{"compound": "FePtRhTa", "space_group": "Pmmm, No. 47", "method": "r²SCAN", "plasma frequency [eV]": 4.16, "rms Fermi velocity [×10⁵ m/s]": 5.77, "resistivity times mean free path [×10⁻¹⁶ Ω m²]": 17.6, "lowest plasma frequency [eV]": 4.13, "highest plasma frequency [eV]": 4.22, "resistivity times mean free path along best axis [×10⁻¹⁶ Ω m²]": 16.1}
{"compound": "As₂SSn₆Te₃", "space_group": "C2/m, No. 12", "method": "r2SCAN+rVV10", "plasma frequency [eV]": 4.11, "rms Fermi velocity [×10⁵ m/s]": 6.37, "resistivity times mean free path [×10⁻¹⁶ Ω m²]": 20.2, "lowest plasma frequency [eV]": 3.69, "highest plasma frequency [eV]": 4.34, "resistivity times mean free path along best axis [×10⁻¹⁶ Ω m²]": 18.1}